When Rb (space group I4/mmm) is calculated with PBE, the mean density of states in a window of roughly ±0.2 eV centred on E$_F$ is 0.744 states/eV per atom and the average Fermi velocity is 8.797 10⁵ m/s.